{"compound": "MgO4SnZn2", "space_group": "Cm, No. 8", "system": "[001] axis strained by +4.5%, remaining dimensions unchanged", "method": "rev-vdW-DF2", "m_e* [m0]": 0.24}
{"compound": "SnSi5C6", "space_group": "P3m1", "system": "-0.75% biaxial strain in the (10-10) plane", "method": "r2SCAN meta-GGA", "total energy per atom referenced to zero strain [meV per atom]": 2.123, "avg. in-plane stress (+ = tension) [GPa]": -3.977}
{"compound": "cubic perovskite FeLaO3", "system": "pressure: 4 GPa", "method": "DFT (PBE)", "cell parameter a [Å]": 3.832, "crystallographic density D_x [g cm⁻³]": 7.165, "mean distance to the closest neighbouring atom [Å]": 2.075, "minimum first-shell distance around Fe [Å]": 1.916, "d_max from Fe to its first coordination shell [Å]": 1.916, "dilatation ΔV/V [%]": -2.847, "experiment": "FeLaO3 (orthorhombic perovskite, Pbnm setting, Pnma) at ambient pressure: density = 6.656 g/cm³ (X-ray density)"}
{"compound": "BrRe3Se2Te2", "system": "nanosheet, +0.5% in-plane biaxial strain", "method": "HSE06@PBE", "conduction band minimum below the vacuum level [eV]": 4.7}
{"compound": "AlC2Cr4Pb", "space_group": "P-6m2, No. 187", "method": "LAK", "density of electronic states g(E) within roughly 0.2 eV on either side of the Fermi level [states/eV per atom]": 0.298, "spin polarization P close to the Fermi level [%]": -26.42, "max. atomic spin moment m_s [Bohr magnetons]": 2.482}
{"compound": "N2SiZn", "space_group": "P-6m2, No. 187", "method": "DFT-LDA", "E_f [eV per atom]": -0.1}
{"compound": "MnNbP2", "space_group": "P-3m1, No. 164", "method": "MACE-MPA-0 (machine-learned potential)", "stiffness matrix element C44 [GPa]": 165.3, "Poisson's ratio ν_H in the Hill approximation": 0.241, "longitudinal wave velocity of the polycrystalline aggregate [km/s]": 6.660, "shear sound speed (polycrystalline) [km/s]": 3.889, "Debye temperature (elastic) [K]": 529.8}
{"compound": "Sr4Hf3O10", "space_group": "I4/mmm", "method": "DFT (PBEsol)", "remark": "doubtful: it includes the strain energy of another functional's geometry", "E_f [eV per atom]": -3.4}